DFT results

Calculations on Ga4Al2P5As [#8] with DFT-PBEsol yield a hole effective mass (harmonic mean over directions) of 0.289 m_0.